First-principles data

monoclinic HfO2, Se_O, on O bonded to 4 Hf at 2.20 Å on average, magnetization 0 μB per cell at charge +4 and 1 μB per cell at charge +3, not the lowest-energy form at charge +3
functional: r²SCAN
remark: it has rearranged away from the named sites; one charge is never the lowest (negative U)
generalised configuration coordinate offset ΔQ between the +4 and +3 charge states: 4.35 amu^½ Å
largest atom displacement on changing charge state, +4/+3: 0.35 Å

4H-SiC (P63mc), vacancy of Si, on the hexagonal site of Si, net spin 2 μB at charge 0 and 3 μB at charge -1, in a metastable form at charge 0
functional: DD-r2SCAN
remark: may be a broken-symmetry spin state
generalised configuration coordinate offset ΔQ between the 0 and -1 charge states: 0.65 amu^½ Å
largest atom displacement on changing charge state, 0/-1: 0.06 Å